DFT results

Crystal & Space group & measured & Method & Remark & E$_{form}$ [eV per atom] \\
\hline
orthorhombic TiCu$_{2}$Ir & Pmm2 & - & MACE-MPA-0 (machine-learned potential) & - & -0.32 \\
ZrMoSe2Te2 & P3m1 & - & PET-OMat-S (machine-learned potential) & doubtful: it includes the strain energy of another functional's geometry & -0.62 \\
Ca2Au3Si & R-3m & - & SG4 & - & -0.60 \\
tetragonal TiWCu & I4mm & - & PBEsol & - & 0.21 \\
hexagonal YP$_{2}$ & P6/mmm & - & HSE06 & - & -0.77 \\
ZrTiTa2Si2 & P4mm & - & revTPSS & - & -0.66 \\
orthorhombic Ag$_{2}$Si & Immm & - & PET-OMAD-S (machine-learned potential) & - & 0.17 \\
Ti2MoGeSi5 & C2 & - & PBEsol & - & -0.61 \\
cubic Ga$_{4}$As$_{3}$Bi & P$\bar{4}$3m & - & MACE-MPA-0 (machine-learned potential) & - & -0.21 \\
tetragonal ordered In$_{0.5}$Ga$_{1.5}$PBi & P$\bar{4}$m2 & - & PET-OMAD-S (machine-learned potential) & - & -0.06 \\
cubic chromium diselenide & Pa$\bar{3}$ & - & LDA & doubtful: it includes the strain energy of another functional's geometry & -0.28 \\
trigonal HfMoPtS$_{6}$ & P3m1 & - & r²SCAN+rVV10+SOC & - & -1.00 \\
orthorhombic YNi$_{4}$Ge & Cmmm & - & r²SCAN & - & -0.49 \\
CaCu2InS4 & I-42m & - & r²SCAN+D3(BJ) & - & -0.96 \\
PtCl3I & C2/m, #12 & - & HSE06+D3(BJ) & doubtful & -0.56 \\
orthorhombic Li$_{2}$MgBr$_{2}$Cl$_{2}$ & Cmmm & - & PBEsol & - & -1.78 \\
CaLaNi & I4mm & - & WC & doubtful: it includes the strain energy of another functional's geometry & -0.09 \\
trigonal Ag$_{2}$HfCl$_{6}$ & P$\bar{3}$1m & - & r²SCAN+D3(BJ) & - & -1.48 \\
AgZnNO4 & I-4 & - & r²SCAN & - & -0.37 \\
Cs2Mg3Zr2S8 & P-1 & - & r²SCAN+rVV10 & - & -1.72 \\
rhombohedral La$_{3}$Au$_{3}$SbAs$_{2}$H$_{3}$ & R3 & - & revTPSS & doubtful: it includes the strain energy of another functional's geometry & -0.75 \\
triclinic ordered AgGaSe$_{0.5}$S$_{0.5}$Te & P1 & - & HSE06 & - & -0.49 \\
monoclinic NbW$_{2}$S$_{4}$ & C2/m & - & PBEsol & - & -0.76 \\
rhombohedral In$_{4}$C$_{3}$ & R$\bar{3}$m & - & PBEsol & - & 0.98 \\
orthorhombic PbSi$_{2}$Ge$_{3}$ & Imm2 & - & HSE06 & - & 0.14 \\
Mg2CdHgSe4 & Pm & - & LDA & - & -0.66 \\
tetragonal ordered Sr$_{0.75}$Ca$_{0.25}$NiC & I$\bar{4}$2m & - & PBEsol & - & 0.10 \\
calcia & - & formation enthalpy -634.9 kJ/mol, or -3.29 eV/atom (cubic, 298 K) & RPA@r²SCAN & - & -3.23 \\
cubic ordered Mg$_{0.5}$Zn$_{0.5}$Y$_{2}$O$_{4}$ & F$\bar{4}$3m & - & PBEsol & - & -3.04 \\
monoclinic TiSi$_{2}$O$_{6}$ & C2 & - & LDA & - & -3.17 \\
rhombohedral BaLa$_{2}$Ru & R3m & - & LAK & doubtful: it includes the strain energy of another functional's geometry & -0.14 \\
hexagonal YTlSSe & P$\bar{6}$m2 & - & PET-MAD-S 1.6 (machine-learned potential) & - & -1.70 \\